DFT results

We ran hybrid DFT (HSE06) on Mg₃Al₃InSc₂O₁₂ [#8] (remark: doubtful: it includes the strain energy of another functional's geometry) and found that its energy of mixing from InAlMgO4 and ScAlMgO4 in the R3m structure is 9.186 meV/atom.